First-principles data

| compound | case | theory | remark | harmonic wavenumber [cm-1] |
|---|---|---|---|---|
| α-cristobalite SiO2(101) with 4.9 single silanols per nm² | band of the scissor of OH2 bonded to La (one mode per cell) at the reacting site before the step La-O-H* + HfCl4 → La-O-HfCl3* + HCl (earlier: LaCp3 binds at O-H and loses Cp as CpH, then H2O replaces the grafted group's Cp with OH, releasing CpH (twice)), 1.6 nm² cell | PBEsol | such values missed their lab check in r2SCAN+rVV10; other bonds also changed, which the equation doesn't show | 1585 |